DFT (PBEsol) gives the (010) surface of PbCdOCl2 (P21/c) (18.1 Å film) an E_surf of 0.19 J/m^2.
DFT (r2SCAN) gives the ordered HgSe0.5Te0.5(100) surface (P-4m2) (thickness t = 20.2 Å) an IP of 5.14 eV.
DFT (PBEsol) gives CaNiRuGe2 (I-4m2) an average volume per atom of 16.8 Å³/atom.
hybrid DFT (HSE06) predicts that Hg substituting for Zn in Mg2LaZn3 (P6/mmm) (1 in 18) has a substitution energy E_sub of -0.34 eV.
BLYP gives the Ti3Rh2Pt2(001) surface (C2/m) (thickness t = 6.3 Å) a density of electronic states g(E) within roughly 0.2 eV on either side of the Fermi level of 0.839 states/eV per atom.
DFT (r2SCAN) gives the Be2Zn3Se5(11-20) surface (R3m) (thickness t = 3.8 Å) a conduction band minimum below the vacuum level of 2.88 eV.
hybrid DFT (HSE06) gives Al_Pt (site 1 of 4) in RuPt9Pd2 (P4/mmm) (site fraction 1/18) (remark: doubtful: it includes the strain energy of another functional's geometry) a substitution energy E_sub of -3.25 eV.
hybrid DFT (HSE06) predicts that Cu_Ni in MgNiSi (P4/nmm) (site fraction 1/8) has a density of electronic states g(E) within roughly 0.4 eV on either side of the Fermi level of 0.366 states/eV per atom.